crystal; case; functional; remark; surface density of contacts between the film's Hf and the electrode's W [per nm²]; minimum Hf(film)–W(electrode) interatomic distance d_min [Å]; average Hf(film)–W(electrode) contact distance [Å]
short-circuited W(110)/Hf₀.₅Zr₀.₅O₂(001)/W(110) capacitor with a polar Pca2_1 film; 8 cation planes thick, ordered alloy, bcc W strained to fit the film, abrupt single-domain model, polarization counted from cubic fluorite, with 1 O removed for each outermost cation at its top interface, polarized away from the top interface, at the interface that the polarization points toward; r2SCAN+rVV10; not checked against measurements; 15.1; 2.84; 3.30